{"formula": "Nb3Ru", "sg": "Fm-3m", "xc": "optB88-vdW", "cell volume per atom [Å³/atom]": 16.7}
{"formula": "GaAl3P3N", "sg": "Amm2", "xc": "BEEF-vdW", "cell volume per atom [Å³/atom]": 18.3}
{"formula": "Nb2Pd", "sg": "Fmmm", "case": "biaxial ε_∥ = +0.5%, (100) plane", "xc": "PBEsol", "cell volume per atom [Å³/atom]": 16.4}
{"formula": "BeCdZnS3", "sg": "Cm", "xc": "PBEsol", "cell volume per atom [Å³/atom]": 19.1}
{"formula": "Sr2Ca2Mg2AsP3", "sg": "Cm", "xc": "PBEsol", "cell volume per atom [Å³/atom]": 24.5}
{"formula": "RbNa2CuO2", "sg": "I4mm", "xc": "PBEsol", "cell volume per atom [Å³/atom]": 17.3}
{"formula": "CdMg2S2Se", "sg": "R3m", "case": "under 8 GPa pressure", "xc": "PBEsol", "cell volume per atom [Å³/atom]": 21.7}
{"formula": "Au2InAl3", "sg": "P-4m2", "xc": "PBEsol", "cell volume per atom [Å³/atom]": 19.3}
{"formula": "wolframite-type gallium orthotantalate", "case": "uniaxial strain ∥ [100]: +1%", "xc": "r²SCAN", "cell volume per atom [Å³/atom]": 10.6}
{"formula": "AuPt2Zn", "sg": "I-4m2", "xc": "MACE-MPA-0 (machine-learned potential)", "cell volume per atom [Å³/atom]": 15.8}
{"formula": "RbLiGeF6", "sg": "P312", "xc": "PBEsol", "cell volume per atom [Å³/atom]": 15.6}
{"formula": "MoAsP", "sg": "C2/m", "xc": "PBEsol", "cell volume per atom [Å³/atom]": 15.6}